r²SCAN+rVV10 run on Pca2_1 ZrO2 (001) slab in vacuum (2 cation layers), polar axis c, each side gains 2 H2O for every 27 Å² cell, face names follow the film's polarization when cut (remark: not checked against measurements; the film left that phase as it relaxed, and what it became depends on the search) finished: interlayer separation Δz between cation planes 1 and 2 (plane 1 at the positive polar surface) = 2.701 angstrom